{"formula": "La/H co-substituted polar orthorhombic HfO2, La at 6.25% of the cation sublattice and H at 3.12% of the anion sublattice", "case": "fully relaxed, one Hf30La2O62H2 SQS, uniform shift-across (SA) switching path through Pbcm, O passing through the cation planes", "xc": "r2SCAN+rVV10", "mean travel of the anions relative to the cations [Å]": 0.710, "effective charge of an anion over its travel [e]": -1.97}
{"formula": "P on In's site near the interface of Al2O3 on In-terminated InP(001)", "case": "0.4 Å into the InP from interface 1, the upper cation-terminated (001) face of InP against Al2O3, at a site bonded to 3 O + 2 P", "xc": "TASK", "remark": "one site in one model; includes a wider rearrangement of the stack; a charge may be bound only by the small cell; the same calculation in HSE06 missed its lab check", "transition level above valence band of InP (+2/0) [eV]": 1.14}
{"formula": "bare Ru(0001)", "case": "Ru atom (bonded to 5 O, and to 2 Ru of the surface) of intact adsorbed Ru(acac)3, coverage 0.63 per nm²", "xc": "RPBE ΔSCF on r2SCAN+rVV10 geometries", "remark": "not checked against measurements; partly dissociated, with a bond stretched by over 18%; less sure for a transition metal in a compound", "core-level Ru 3d5/2 binding-energy shift (relative to Ru bonded to 10 C in gaseous RuCp2, after adding the adsorbate-free surface's work function) [eV]": -0.27}
{"formula": "GaN", "case": "Mn_Ga–Si_Ga complex, charge 0, Cs symmetry, atom: the defect's Si, with 4 N as neighbours", "xc": "r²SCAN", "single-atom (Einstein) wavenumber (stiffest axis, with all other atoms held) [cm-1]": 562, "single-atom (Einstein) wavenumber (middle axis, with all other atoms held) [cm-1]": 536, "single-atom (Einstein) wavenumber (softest axis, with all other atoms held) [cm-1]": 522}
{"formula": "the reaction AlI* → Al* + I* on Al/Co-terminated CoAl(110) precovered with 5.5 P per nm²", "case": "0.91 nm² cell", "xc": "harmonic transition-state theory on r2SCAN+rVV10//rev-vdW-DF2", "remark": "the same calculation in rev-vdW-DF2 missed its lab check on clean surfaces' barriers; the slab's lower magnetic state isn't used", "log10 of the reaction probability per collision from the gas (300 °C)": 0.0}
{"formula": "diamond (C)", "case": "N_C–O_C complex, charge 0, spin 1/2, about Cs symmetry, nucleus: C with 4 C at 1.53 to 1.55 Å, 2.33 Å from the atom with the most spin", "xc": "r2SCAN on HSE06 geometries", "remark": "in a test radical the isotropic part was over 25% off the all-electron value", "isotropic ¹³C hyperfine coupling a [MHz]": 31.7, "axial ¹³C hyperfine coupling b (A∥ = a + 2b) [MHz]": 3.06}
{"formula": "N on O's site near the interface of Al2O3 on GaN(0001)", "case": "2.7 Å into the amorphous Al2O3 from interface 1, the Ga face, (0001), of GaN against Al2O3, at a site bonded to 3 Al", "xc": "HISS", "remark": "one site in one model; the same calculation in HSE06 missed its lab check", "transition level above valence band of GaN (0/-1) [eV]": 1.99}
{"formula": "BaTiO3", "sg": "P4mm", "case": "(001) slab, tetragonal perovskite structure, 16.5 Å slab, relaxed in the 1×1 cell, cut between atomic planes 1.97 Å apart, with O outermost on one side and Ba on the other, on the side cut with Ba outermost, for the O atom 1.94 Å below the outermost atom", "xc": "r²SCAN", "remark": "in r2SCAN the structure is unstable, or nearly so, even before it's strained; may depend on the slab's thickness", "outward displacement from the bulk site [Å]": 0.02, "lateral displacement from the bulk site [Å]": 0.00, "Bader charge [e]": -1.32, "shortest O-Ti distance [Å]": 1.987}
{"formula": "the reaction WH2Cp2(g) + 5 N2H4(g) → W(s) + 10 HCN(g) + 11 H2(g)", "xc": "optB88-vdW//rev-vdW-DF2", "remark": "this method missed its lab check, putting depositions too far uphill", "electronic reaction energy [eV]": 9.41, "reaction free energy with each gas at 1 bar (200 °C) [eV]": -3.66, "reaction free energy with each gas at 1 bar (300 °C) [eV]": -5.78, "reaction free energy with each gas at 1 bar (400 °C) [eV]": -7.93}
{"formula": "surface reaction Ir(CH2CHCH2)(CO)3(ads) + O(ads) → Ir(CH2CHCH)(CO)3(ads) + OH(ads) on Ir(100)", "xc": "RPBE//rev-vdW-DF2", "activation barrier from the separately adsorbed reactants [eV]": 1.30}
{"formula": "a-In-Zn-O (cation ratio In:Zn = 1:2)", "case": "O atom (bonded to 1 In and 3 Zn; 2.81 Å from the defect) at interstitial H (charge +1; as a hydroxyl; nearest metals Zn at 2.3 Å, Zn at 2.4 Å, In at 2.5 Å, Zn at 2.5 Å and Zn at 2.6 Å)", "xc": "r²SCAN", "remark": "not checked against measurements; a learned potential made the glass; without the cell's charged background, about 0.2 eV higher per unit of positive charge; with the core hole its sign may differ", "initial-state O 1s binding-energy shift (relative to its element's mean in the defect-free film) [eV]": -0.30, "initial-state O 1s binding-energy shift (relative to the same atom without the defect) [eV]": 0.09}
{"formula": "α-AlF3(01-12) at its fivefold site", "case": "reaction Al* + 3 F* + 2 Hdmae(g) → Al vacancy + AlF(dmae)2(g) + 2 HF(g) (dmae = 2-dimethylaminoethoxide) at a top Al atom (originally bonded to 5 F), 1.92 nm² cell", "xc": "rev-vdW-DF2//r2SCAN+rVV10", "remark": "r2SCAN+rVV10 missed its lab check on which materials etch", "overall reaction energy per atom removed [eV]": 3.89}